Computed values

When Eu11Cd6Sb12 (C2/m) is calculated with r2SCAN+rVV10, the orbital-resolved DOS at E_F for Eu 5d (eV⁻¹ per Eu atom) is 0.074, the orbital-resolved DOS at E_F for Eu 4f (eV⁻¹ per Eu atom) is 0.26, the orbital-resolved DOS at E_F for Cd 4d (eV⁻¹ per Cd atom) is 0.002, the orbital-resolved DOS at E_F for Sb 5s (eV⁻¹ per Sb atom) is 0.004 and the orbital-resolved DOS at E_F for Sb 5p (eV⁻¹ per Sb atom) is 0.058.
We ran r2SCAN+rVV10 on Bi1 Cl6 K1 Pb1 (P-31c, No. 163) and found that its distance to the convex hull is 50 meV atom⁻¹, its cohesive energy E_c is 3.13 eV per atom, its theoretical density is 3.78 g/cc and its E_form (SOC) is -1.441 eV per atom.
We ran r²SCAN on Ca2LaAlO (P4/mmm) and found that its mean Bader effective charge Q_B of Ca is 1.30 e, its mean Bader effective charge Q_B of La is 1.23 e, its mean Bader effective charge Q_B of Al is -2.31 e and its mean Bader effective charge Q_B of O is -1.52 e.
When MnNi12Zn3 (P4/mmm) is calculated with r²SCAN, the B_0 is 189 GPa.